## BAs (space group P63/mmc)
DFT (PBE) results
density of states N(E) averaged over approximately E$_{F}$ ± 0.2 eV: 0.323 states/eV per atom
⟨v$_{F}$⟩: 11.16 10⁵ m/s
ΔE relative to the ZB phase: 994.9 meV/atom

## InAu$_{2}$ (space group Amm2), -3% biaxial strain in the (001) plane
optB88-vdW results
density of states N(E) averaged over approximately E$_{F}$ ± 0.2 eV: 0.270 states/eV per atom

## SrCd2Sb2 (space group P-3m1)
DFT-LDA results
density of states N(E) averaged over approximately E$_{F}$ ± 0.2 eV: 0.035 states/eV per atom

## WTaS$_{2}$Se$_{2}$, two-dimensional crystal, +0.8% uniaxial strain in its plane, at right angles to a shortest lattice vector
DFT (PBE) results
density of states N(E) averaged over approximately E$_{F}$ ± 0.2 eV: 0.438 states/eV per atom
ΔE vs. the undeformed cell: 0.644 meV/atom
2D uniaxial stress σ (positive in tension): 0.890 N/m

## CoRuSi$_{4}$ (space group R$\bar{3}$m), at 3 GPa
DFT (PBEsol) results
density of states N(E) averaged over approximately E$_{F}$ ± 0.2 eV: 0.352 states/eV per atom

## SiSn (space group Fm$\bar{3}$m)
DFT (PBE) results
density of states N(E) averaged over approximately E$_{F}$ ± 0.2 eV: 0.546 states/eV per atom
⟨v$_{F}$⟩: 12.64 10⁵ m/s
relative total energy (R3m phase taken as zero): 135.6 meV/atom

## Be5Pd (space group F-43m), +1% biaxial strain in the (110) plane
DFT (PBE) results
density of states N(E) averaged over approximately E$_{F}$ ± 0.2 eV: 0.156 states/eV per atom
ΔE vs. the undeformed cell: 1.943 meV/atom
mean biaxial stress (tension positive): 3.409 GPa

## VTaSe$_{5}$ (space group Pm), on the lattice of TaNbSe5
DFT (PBE) results
density of states N(E) averaged over approximately E$_{F}$ ± 0.2 eV: 0.479 states/eV per atom
spin polarisation near the Fermi level: 52.77 %
largest on-site spin moment: 1.740 μ_B

## AuAl$_{2}$ (purple gold) (space group Fm$\bar{3}$m), on the lattice of AuIn2
DFT (PBEsol) results
density of states N(E) averaged over approximately E$_{F}$ ± 0.2 eV: 0.376 states/eV per atom
⟨v$_{F}$⟩: 9.893 10⁵ m/s
polycrystalline shear modulus in the Voigt-Reuss-Hill approximation: 22.82 GPa
Young's modulus (Voigt–Reuss–Hill average): 44.84 GPa
C$_{11}$: 37.13 GPa
C$_{12}$: 3.09 GPa

## ScAl2Sb3 (space group P-6m2)
DFT (PBE) results
density of states N(E) averaged over approximately E$_{F}$ ± 0.2 eV: 0.455 states/eV per atom

## Ti3WIrCu5 (space group Amm2), at 8 GPa
WC results
density of states N(E) averaged over approximately E$_{F}$ ± 0.2 eV: 0.673 states/eV per atom

## L12 Cu3Ag (space group Pm-3m), +1% biaxial strain in the (001) plane
rVV10 results
density of states N(E) averaged over approximately E$_{F}$ ± 0.2 eV: 0.281 states/eV per atom